{"formula": "glassy InGaZnO₄", "case": "O atom (of a hydroxyl; neighbours Ga at 1.91 Å (which has 5 O), In at 2.27 Å (6 O), In at 2.57 Å (6 O); H at 0.982 Å; 0.98 Å from the defect) at interstitial H (charge +1; as a hydroxyl; nearest metals Ga at 2.4 Å, In at 2.5 Å, In at 2.7 Å, In at 2.9 Å and In at 3.0 Å), 1 eV smearing, energy calibration from the experimental ZnO peak position", "xc": "r²SCAN with half a core hole", "remark": "not checked against measurements; a learned potential made the glass", "O K-edge absorption cross section at the 1st of 3 peaks [Mb]": 0.89, "O K-edge absorption cross section at the 2nd of 3 peaks [Mb]": 1.31, "σ_abs at the 3rd of 3 O K-edge peaks [Mb]": 0.85}